DFT results

compound	system	functional	remark	result
a-Si₃N₄ with 4.3 NH₂/nm² and 4.3 NH/nm²	reaction N-H* + RuCp2 → N-Ru(C5H5)* + CpH (RuCp2 = bis(cyclopentadienyl)ruthenium), 1.16 nm² supercell	r2SCAN+rVV10	one patch of a glass that a learned potential made; the slab has a lower form	Bader atomic charge of the N atom taking part in the reaction, at the transition state -1.59 e; Bader atomic charge of the H atom taking part in the reaction, at the transition state 0.28 e; Bader atomic charge of the Ru atom taking part in the reaction, at the transition state 0.78 e
clean Ta(110)	reaction aniline → NHPh* + H* (by N-H scission), 1.23 nm² supercell	r2SCAN+rVV10	-	Bader atomic charge of the N atom taking part in the reaction, at the transition state -1.19 e; Bader atomic charge of the H atom taking part in the reaction, at the transition state -0.06 e
Cu2O(100) with 5.6 bridging OH per nm² (a model of copper's native oxide)	reaction [C4H12NSi]* + Ru(tmm)(CO)3 → [C4H12NSi]Ru(tmm)(CO)2* + CO (Ru(tmm)(CO)3 = tricarbonyl(trimethylenemethane)ruthenium) at a full inhibitor layer of bis(dimethylamino)dimethylsilane (bound by SiMe2(NMe2)2 + H* → SiC4H12N* + C2H7N; 1.4 per nm²), less one molecule per cell,, 1.43 nm² cell	r2SCAN+rVV10	an unconfirmed saddle	Bader atomic charge of the N atom taking part in the reaction, at the transition state -1.44 e; Bader atomic charge of the Ru atom taking part in the reaction, at the transition state 0.87 e; Bader atomic charge of the C atom taking part in the reaction, at the transition state 1.11 e
clean Cu(110)	reaction aniline → NHPh* + H* (by N-H scission), 1.08 nm² supercell	r2SCAN+rVV10	-	Bader atomic charge of the N atom taking part in the reaction, at the transition state -1.15 e; Bader atomic charge of the H atom taking part in the reaction, at the transition state 0.03 e
H-covered GaN(0001)-2×2 with N adatoms	reaction Ga(CH3)3(g) + H* → Ga(CH3)2* + CH4(g) (exchange with a surface group; the molecule's C atom bonds to the surface group's H atom, and the rest of the molecule stays on the surface) at a surface N adatom, 1.05 nm² cell	r2SCAN+rVV10	-	Bader atomic charge Q(N) of the reacting atom in the transition-state structure -1.55 e; Bader atomic charge Q(H) of the reacting atom in the transition-state structure 0.34 e; Bader atomic charge Q(Ga) of the reacting atom in the transition-state structure 1.41 e; Bader atomic charge Q(C) of the reacting atom in the transition-state structure -0.43 e
clean W(110)	reaction C6H6N* + H2O → aniline + OH* at a full inhibitor layer of aniline (bound by aniline → C6H6N* + ½ H2; 2.0 per nm²), 1.48 nm² supercell	r2SCAN+rVV10	the saddle covers only part of the step; the top comes before the co-reactant splits	Bader atomic charge of the N atom taking part in the reaction, at the transition state -1.27 e; Bader atomic charge of the O atom taking part in the reaction, at the transition state -1.15 e; Bader atomic charge of the H atom taking part in the reaction, at the transition state 0.58 e
bare Pt(111)	reaction [C6H7N]* + Ru(tmm)(CO)3 → [C6H7N]Ru(tmm)(CO)2* + CO (Ru(tmm)(CO)3 = tricarbonyl(trimethylenemethane)ruthenium) at a full inhibitor layer of aniline (bound by aniline → aniline*; 1.8 per nm²), 1.67 nm² cell	r2SCAN+rVV10	a spectator ligand has slipped on or left its metal; an unconfirmed saddle	Bader atomic charge of the N atom taking part in the reaction, at the transition state -1.08 e; Bader atomic charge of the Ru atom taking part in the reaction, at the transition state 0.89 e; Bader atomic charge of the C atom taking part in the reaction, at the transition state 0.70 e
clean Mo(110)	reaction [C6H5N]H* + Ru(EtCp)2 → [C6H5N]Ru(EtCp)* + EtCpH (Ru(EtCp)2 = bis(ethylcyclopentadienyl)ruthenium) at a full inhibitor layer of aniline (bound by aniline → C6H6N* + ½ H2; 2.6 per nm²), 1.54 nm² supercell	r2SCAN+rVV10	-	Bader atomic charge of the N atom taking part in the reaction, at the transition state -1.27 e; Bader atomic charge of the H atom taking part in the reaction, at the transition state 0.22 e; Bader atomic charge of the Ru atom taking part in the reaction, at the transition state 0.83 e; Bader atomic charge of the C atom taking part in the reaction, at the transition state -0.09 e